amorphous In-Ga oxide (In:Ga = 1:2), Ga atom (bonded to 4 O at 1.85 to 1.88 Å) (the higher in coupling of 2 such), defect-free, quenched sample 3 by r²SCAN (remark: such values missed their lab check; a learned potential made the glass) -> ⁷¹Ga quadrupole coupling constant (C_Q) 16.7 MHz, η (EFG) 0.41
HI(ads) on NiAl(100) with Al termination by detailed balance with unit sticking on rev-vdW-DF2 (remark: this method missed its lab check on binding energies; some starts fell apart, so it may be short-lived) -> log10 of the rate constant for desorption in s⁻¹ at 200 °C 11.3, log10 of the rate constant for desorption in s⁻¹ at 300 °C 11.7, log10 of the rate constant for desorption in s⁻¹ at 400 °C 12.0
α-cristobalite SiO2(101) slab bearing 4.9 single silanols (≡Si-OH) per square nanometer of surface, band of the antisymmetric N-C stretch of CH3 bonded to N (mixed with the rock of CH3 bonded to N; one mode per cell) at the reacting site after the step O-Hf(C5H5)(NMe2)2* → O-HfH(C5H5)(NMe2)* + MeN=CH2 (earlier: HfCp(NMe2)3 binds at O-H and loses NMe2 as HNMe2), 1.6 nm² supercell by rev-vdW-DF2 (remark: not checked against measurements; the product may have lower forms) -> IR intensity per cell with the field normal to the surface 22 km/mol
hydrogenated amorphous silicon carbonitride (SiCN:H) with 21% H (modelled as Si46N32C26H28), reaction Si-N + H2 → Si-H + H-N of one molecule with one Si-N bond, at one 1.74 Å bond picked as typical, with the attacked Si bonded to 2 N and 2 C, and the leaving N to 3 Si at angles of 90° and 129° to the bond by r2SCAN+rVV10 (remark: not checked against measurements; the glass is a bond-switching model; this glass's gap and easiest reactions may be those of defects) -> insertion energy of the intact molecule from the gas phase to a site beside the bond in the empty glass 1.56 eV
amorphous ternary oxide containing indium and gallium in a mole ratio of 2 to 1, O atom (bonded to 3 In and 1 Ga at 1.90 to 2.31 Å), pristine, quenched model 5 by HSE06 on r2SCAN geometries (remark: such values missed their lab check; a learned potential made the glass) -> ¹⁷O quadrupolar coupling constant C_Q -2.55 MHz
Al_Si substitutional defect near the SiO2/Al0.25Ga0.75N interface, polar-face model, N-face (000-1) Al0.25Ga0.75N/a-SiO2 interface 2, site 1.3 Å into the SiO2, bonded to 1 N + 3 O by TASK (remark: one site in one model; one charge is only metastable; involves a charge at which the stack's own anions bond to each other; the same calculation in HSE06 missed its lab check) -> +1/0 trap level above the Al0.25Ga0.75N valence band edge -0.28 eV
amorphous HfO2 initially with 6.7 OH per nm², after 3.3 per nm² of the OH were replaced with Br, recoil ejection of Hf from the surface, kick along the outward normal to the Hf atom, which has 5 Hf-O and 2 Hf-Br bonds to the surface and lies 3.55 Å below the highest atom, 1.19 nm² cell at 0 K, one trajectory after a recoil of 22.43 eV, the departing fragment being the kicked atoms with any ligands that hung on them, less any that have broken away by r2SCAN molecular dynamics (remark: may be off, as the trajectory didn't conserve energy well; a learned potential made the glass) -> E_kin,n of the outgoing fragment at 11.8 fs 19.73 eV, E_kin,n of the outgoing fragment at 22.3 fs 15.92 eV, E_kin,n of the outgoing fragment at 35.8 fs 12.39 eV, E_kin,n of the outgoing fragment at 49.3 fs 10.52 eV, E_kin,n of the outgoing fragment at 64.64 fs 9.37 eV, E_kin,n of the outgoing fragment at 80.17 fs 8.62 eV
beta-Ga2O3 (C2/m), vacancy of Ga next to interstitial H, on the Ga site with 4 O neighbours at a mean 1.84 Å, net spin 1 μB at charge -1 and 0 μB at charge -2, in a metastable form at charge -2 by HISS -> configuration-coordinate difference ΔQ between the q = -1 and q = -2 equilibrium geometries 2.52 amu^½ Å, max. atomic displacement, -1/-2 0.18 Å
intermediate in the gas-phase protonolysis reaction Ta(OH)2Br3 + H2O → Ta(OH)3Br2 + HBr, 2S + 1 = 1, sole reacting bonds: old H-O, new Ta-O by ωB97X-D3(BJ) -> Ta–Br distance (bond broken in the reaction) 3.67 Å, Mayer bond index of the Ta-Br bond that the reaction cleaves 0.14, H–O distance (bond broken in the reaction) 1.02 Å, Mayer bond index of the H-O bond that the reaction cleaves 0.80, Ta–O distance (bond formed in the reaction) 2.21 Å, Mayer bond order (MBO) of the Ta–O bond created during the reaction 0.47
amorphous phase of Ru50Mo50, melted and then quenched by GGA-PBEsol (remark: a learned potential made the glass) -> minimum Mo–Mo nearest-neighbour separation 2.39 Å, d_min(Mo–Ru) 2.37 Å, minimum Ru–Ru nearest-neighbour separation 2.44 Å
wurtzite aluminum nitride (P6_3mc), (S_N + B_Al) complex, charge state -1, Cs symmetry by r²SCAN -> average B–N bond length (3 bonds of the defect B, 72-site supercell, single k-point) 1.692 Å, total spin moment m_spin 0 μB
amorphous Ga-Zn oxide (Ga:Zn = 5:1), O atom (bonded to 3 Ga at 1.89 to 1.92 Å) (the higher in coupling of 2 such), defect-free, quenched sample 5 by r²SCAN (remark: such values missed their lab check; a learned potential made the glass) -> ¹⁷O quadrupolar coupling constant C_Q 6.19 MHz, η (EFG) 0.43
wurtzite gallium nitride, (Be_Ga + Be_Ga) complex, charge -1, Cs symmetry, atom: the defect's Be with the longer distance to its nearest N, with 4 N as neighbours by r²SCAN -> largest principal self-force constant with all other atoms frozen 11.3 eV/Å², middle eigenvalue of the on-site force-constant matrix with all other atoms held fixed 10.3 eV/Å², on-site IFC (softest axis, other atoms fixed) 8.13 eV/Å²
Ge(100)-(2×1), with one H on each dimer atom, band of the antisymmetric deformation of CH3 bonded to N (mixed with the antisymmetric deformation of CH3 bonded to C; 2 modes per cell) at the reacting site after the step Ge-H* + Hf(NEtMe)4 → Ge-NEtMe* + HfH(NEtMe)3, 1.3 nm² cell by rev-vdW-DF2 (remark: not checked against measurements; the product may have lower forms) -> IR intensity per cell with the field normal to the surface 2.3 km/mol
Cr adatom on Ru(10-10) by transition-state theory on PBEsol (remark: the same calculation in r2SCAN+rVV10 missed its lab check on barriers) -> rate constant k_hop(25 °C) per path, easiest direction 1.7e+09 s⁻¹, rate constant k_hop(100 °C) per path, easiest direction 8e+09 s⁻¹, rate constant k_hop(250 °C) per path, easiest direction 4.8e+10 s⁻¹, rate constant k_hop(400 °C) per path, easiest direction 1.3e+11 s⁻¹
amorphous multicomponent oxide with In, Ga and Zn cations in a mole ratio of 2:1:1, Zn atom (bonded to 4 O; 3.30 Å from the defect) at interstitial H (charge -1; as H on metal; nearest metals Ga at 1.6 Å, In at 2.6 Å, Ga at 2.7 Å, Zn at 2.7 Å and Ga at 2.8 Å) by r²SCAN (remark: not checked against measurements; a learned potential made the glass; usually not the lowest form at this charge; without the cell's charged background, about 0.2 eV higher per unit of positive charge; with the core hole its sign may differ) -> initial-state Zn 1s core-level binding energy shift relative to the Zn average in the defect-free film -0.16 eV, initial-state Zn 1s core-level binding energy shift relative to the same atom in the defect-free structure -0.01 eV